| formula | symmetry | case | theory | result |
|---|---|---|---|---|
| Fe2Ga3 | P-3m1 | (11-20)-oriented surface, Fe2Ga3 termination above Fe2Ga3 | r²SCAN | outer atoms move out from slab middle (Fe) -0.12 Å |
| GaAlTeO6 | P4_2nm | (100)-oriented surface, 3 O termination above GaAlTe | r²SCAN | outer atoms move out from slab middle (O) 0.12 Å |
| LaPt | Cmcm | (010)-oriented surface, Pt termination above La | r²SCAN | outer atoms move out from slab middle (Pt) -0.20 Å |
| Na5WO4N | Cmc2_1 | (110)-oriented surface, NaO termination above NaO and NaWO | r²SCAN | outer atoms move out from slab middle (O) -0.07 Å; outer atoms move out from slab middle (Na) 0.06 Å |